compound & symmetry & method & MLFF Reuss bound on the bulk modulus at T = 300 K [GPa] \\
\hline
BaAlSi$_5$O$_2$N$_7$ & No. 1 & a learned potential, Reuss's bound at 300 K, on a structure that the potential relaxed and DFT didn't & 160.3 \\